(H3O)SO3F (Pnma) / r2SCAN+rVV10 / mean Bader charge (H): 0.69 e / mean Bader charge (S): 4.08 e / mean Bader charge (O): -1.36 e / mean Bader charge (F): -0.73 e
Tl2Au2UTe4 (C2/m) / r2SCAN+rVV10 / electrons per atom (filled shells, Tl 6s): 1.9 / band centre from the valence band top (filled shells, Tl 6s): -5.35 eV / electrons per atom (filled shells, Tl 6p): 1.1 / electrons per atom (filled shells, Au 5d): 9.7 / band centre from the valence band top (filled shells, Au 5d): -4.27 eV / electrons per atom (filled shells, U 6d): 2.5
AgZn6Al3 (P-3m1) / r²SCAN / field gradient Vzz (Ag): 2.76 ×10²¹ V/m² / field gradient's asymmetry (Ag): 0.00
C10H10O12Zn2 (P21/c) / r2SCAN+rVV10 / electron density of states mass: 2.6 m_e / effective density of conduction states at 300 K: 1.1e+20 per cm³ / distance to the next conduction band: 0.00 eV / hole mass: 4.4 m_e / hole density of states mass: 6.1 m_e / effective density of valence states at 300 K: 3.7e+20 per cm³